DFT results

Compound & Space group & Theory & Remark & net spin moment [Bohr magnetons per atom] \\
\hline
Li2SeCl6 & P1 & r2SCAN+rVV10 & - & 0.00 \\
Ag3O & P-3m1 & r2SCAN & the magnetic order is undecided & 0.08 \\
PbSr2 & Pnma & r2SCAN+rVV10 & - & 0.00 \\
TiTeS & P-3m1 & vdW-DF3-opt2 & - & 0.00 \\
Ca2PF & R-3m & r2SCAN & - & 0.00 \\
Sn3KP3 & P3m1 & r2SCAN+rVV10 & - & 0.00 \\
RhTi & Cmcm & r2SCAN & - & 0.00 \\
Mg2LaI7 & C2/m & r2SCAN+rVV10 & - & 0.00 \\